DFT results

Ga4AlBAs4Sb2 (space group No. 8) by rSCAN (remark: doubtful: it includes the strain energy of another functional's geometry) => mixing energy relative to Ga2BAs2Sb and Ga2AlAs2Sb in the Imm2 structure 18.96 meV atom⁻¹